Simulation summary

tetragonal Ta2PtAl (P4mm) by r2SCAN meta-GGA => imaginary dielectric function ε_2 (interband only) at 3 eV 15, imaginary dielectric function ε_2 (interband only) at 5 eV 12
Sc7Sn3C2 (Cmmm) by r2SCAN meta-GGA => imaginary dielectric function ε_2 (interband only) at 0.5 eV 21, imaginary dielectric function ε_2 (interband only) at 0.75 eV 12, imaginary dielectric function ε_2 (interband only) at 1 eV 13, imaginary dielectric function ε_2 (interband only) at 1.25 eV 16, imaginary dielectric function ε_2 (interband only) at 1.5 eV 19, imaginary dielectric function ε_2 (interband only) at 2 eV 18
tetragonal Sr2Pt4AuSi3 (P-4m2) by r2SCAN meta-GGA => imaginary dielectric function ε_2 (interband only) at 3 eV 7.9, imaginary dielectric function ε_2 (interband only) at 5 eV 5.4
cubic BaNbO3 by r2SCAN meta-GGA => imaginary dielectric function ε_2 (interband only) at 3 eV 0.54, imaginary dielectric function ε_2 (interband only) at 5 eV 3.0
hexagonal NbRhGa (P63/mmc) by r2SCAN meta-GGA => imaginary dielectric function ε_2 (interband only) at 3 eV 16, imaginary dielectric function ε_2 (interband only) at 5 eV 12
orthorhombic Pt6CuZn5 (Immm) by r2SCAN meta-GGA => imaginary dielectric function ε_2 (interband only) at 0.5 eV 38, imaginary dielectric function ε_2 (interband only) at 0.75 eV 17, imaginary dielectric function ε_2 (interband only) at 1 eV 15, imaginary dielectric function ε_2 (interband only) at 1.25 eV 15, imaginary dielectric function ε_2 (interband only) at 1.5 eV 15, imaginary dielectric function ε_2 (interband only) at 2 eV 16
orthorhombic SrZn2 (Imma) by r2SCAN meta-GGA => imaginary dielectric function ε_2 (interband only) at 3 eV 7.6, imaginary dielectric function ε_2 (interband only) at 5 eV 3.4
Y8Ge3SeS4 (R-3m) by r2SCAN meta-GGA => imaginary dielectric function ε_2 (interband only) at 0.5 eV 8.1, imaginary dielectric function ε_2 (interband only) at 0.75 eV 3.6, imaginary dielectric function ε_2 (interband only) at 1 eV 6.0, imaginary dielectric function ε_2 (interband only) at 1.25 eV 6.3, imaginary dielectric function ε_2 (interband only) at 1.5 eV 7.4, imaginary dielectric function ε_2 (interband only) at 2 eV 8.6
hexagonal Ca2MgIr3 (P63/mmc) by r2SCAN meta-GGA => imaginary dielectric function ε_2 (interband only) at 0.5 eV 45, imaginary dielectric function ε_2 (interband only) at 0.75 eV 40, imaginary dielectric function ε_2 (interband only) at 1 eV 42, imaginary dielectric function ε_2 (interband only) at 1.25 eV 48, imaginary dielectric function ε_2 (interband only) at 1.5 eV 25, imaginary dielectric function ε_2 (interband only) at 2 eV 13
ThZn4Ga3 (P4/mmm) by r2SCAN meta-GGA => imaginary dielectric function ε_2 (interband only) at 0.5 eV 68, imaginary dielectric function ε_2 (interband only) at 0.75 eV 50, imaginary dielectric function ε_2 (interband only) at 1 eV 29, imaginary dielectric function ε_2 (interband only) at 1.25 eV 23, imaginary dielectric function ε_2 (interband only) at 1.5 eV 23, imaginary dielectric function ε_2 (interband only) at 2 eV 25
hexagonal Sc3RuAl3Sn2 (P-62m) by r2SCAN meta-GGA => imaginary dielectric function ε_2 (interband only) at 0.5 eV 28, imaginary dielectric function ε_2 (interband only) at 0.75 eV 27, imaginary dielectric function ε_2 (interband only) at 1 eV 28, imaginary dielectric function ε_2 (interband only) at 1.25 eV 21, imaginary dielectric function ε_2 (interband only) at 1.5 eV 22, imaginary dielectric function ε_2 (interband only) at 2 eV 15
rhombohedral Ca4Au3Sn (R-3m) by r2SCAN meta-GGA => imaginary dielectric function ε_2 (interband only) at 3 eV 4.5, imaginary dielectric function ε_2 (interband only) at 5 eV 4.8
monoclinic AuGeSiP3 (Cm) by r2SCAN meta-GGA => imaginary dielectric function ε_2 (interband only) at 0.5 eV 5.8, imaginary dielectric function ε_2 (interband only) at 0.75 eV 3.5, imaginary dielectric function ε_2 (interband only) at 1 eV 2.5, imaginary dielectric function ε_2 (interband only) at 1.25 eV 2.6, imaginary dielectric function ε_2 (interband only) at 1.5 eV 3.8, imaginary dielectric function ε_2 (interband only) at 2 eV 11
tetragonal BaLaIn2 (P4/mmm) by r2SCAN meta-GGA => imaginary dielectric function ε_2 (interband only) at 0.5 eV 24, imaginary dielectric function ε_2 (interband only) at 0.75 eV 20, imaginary dielectric function ε_2 (interband only) at 1 eV 25, imaginary dielectric function ε_2 (interband only) at 1.25 eV 28, imaginary dielectric function ε_2 (interband only) at 1.5 eV 30, imaginary dielectric function ε_2 (interband only) at 2 eV 19
rhombohedral Sc8CSe3S3 (R-3m) by r2SCAN meta-GGA => imaginary dielectric function ε_2 (interband only) at 3 eV 4.8, imaginary dielectric function ε_2 (interband only) at 5 eV 6.5
orthorhombic Rb3Tl3As2 (Cmcm) by r2SCAN+rVV10 => imaginary dielectric function ε_2 (interband only) at 3 eV 11, imaginary dielectric function ε_2 (interband only) at 5 eV 4.2